First-principles data

CsYHgSe₃ in Cmcm, #63
functional: evGW0@r2SCAN
computed E_g (direct): 2.727 eV
experimental value: band gap = 2.54 eV (orthorhombic, single crystal, (001) face, measured on (001) crystal face)

ScInS₃ in Cmc2₁, #36
functional: LDA (VWN)
computed E_g (direct): 1.513 eV